Computed values

Zr₂NbGe₂ (zirconium niobium germanide) (space group Cmmm)
functional: r²SCAN
modulus of rigidity: 73 GPa
Young modulus: 188 GPa

YSiO (space group R-3m)
functional: PBEsol
modulus of rigidity: 60 GPa
Young modulus: 152 GPa

AlB₃₁N₃₂ (space group P-43m)
functional: r²SCAN
modulus of rigidity: 377 GPa
Young modulus: 851 GPa

Zn₃FeO₄ (zinc iron oxide) (space group Pmn2₁)
functional: r²SCAN+U
modulus of rigidity: 32 GPa
Young modulus: 89 GPa

CuHgBeGaTe₄ (space group I-4)
functional: r²SCAN+rVV10
modulus of rigidity: 26 GPa
Young modulus: 68 GPa

CsB₄C₂N₃ (space group C2/c)
functional: r²SCAN
modulus of rigidity: 51 GPa
Young modulus: 127 GPa

InAs3O9 (space group Cc)
functional: r²SCAN
modulus of rigidity: 26 GPa
Young modulus: 65 GPa

ErCuW₂O₈ (erbium copper tungsten oxide) (space group P2/c)
functional: r²SCAN
modulus of rigidity: 39 GPa
Young modulus: 105 GPa

double perovskite Ba₂YReO₆
functional: r²SCAN
modulus of rigidity: 68 GPa
Young modulus: 177 GPa

Zr₂MnGe₂ (zirconium manganese germanide) (space group P4/mbm)
functional: r²SCAN
modulus of rigidity: 75 GPa
Young modulus: 186 GPa

Sc₅Zr₅N₄ (scandium zirconium nitride) (space group P-3m1)
functional: PBEsol
modulus of rigidity: 60 GPa
Young modulus: 154 GPa

CaRuSb (space group P4/nmm)
functional: r²SCAN
modulus of rigidity: 40 GPa
Young modulus: 102 GPa